First-principles data

| compound | symmetry | theory | enthalpy of mixing ΔH_mix from the C2/m end members Na4GaI5 and Na4GaCl5 [meV per atom] |
|---|---|---|---|
| Na4GaI2Cl3 | #8 | r2SCAN+rVV10 | 29.40 |